DFT results

According to r2SCAN meta-GGA, CsNdO2 (P63/mmc) (at 600 K) has a frequency below which heat is carried (50%) of 67 cm-1 and a frequency below which heat is carried (90%) of 152 cm-1.
At the r²SCAN+U level, MgMnSnO4 (Imma) (absolute temperature 300 K) shows a frequency below which heat is carried (50%) of 62 cm-1 and a frequency below which heat is carried (90%) of 137 cm-1.
According to r2SCAN meta-GGA, scandium sesquiselenide (Immm) (absolute temperature 600 K) has a frequency below which heat is carried (50%) of 52 cm-1 and a frequency below which heat is carried (90%) of 151 cm-1.
At the r2SCAN meta-GGA level, BiPtSbO6 (P-31c) (absolute temperature 600 K) shows a frequency below which heat is carried (50%) of 57 cm-1 and a frequency below which heat is carried (90%) of 195 cm-1.